| crystal | system | functional | remark | surface reaction barrier starting from the adsorbed state [eV] | saddle-point energy relative to the isolated reactants [eV] |
|---|---|---|---|---|---|
| wurtzite CoO(0001) with 5.7 bridging OH per nm² (a model of cobalt's native oxide), carrying the product of O-H* + Mo(NMe2)4 → O-Mo(NMe2)3* + HNMe2 | reaction Mo(NMe2)3* + H2 → MoH(NMe2)2* + HNMe2, lateral cell area: 1.40 nm² | rev-vdW-DF2//r2SCAN+rVV10 | not checked against measurements; a higher saddle may lie on the way; the precursor's own reaction is doubtful; the reference surface relaxed to a lower form; this method nearly closes the oxide's gap | 0.58 | 0.50 |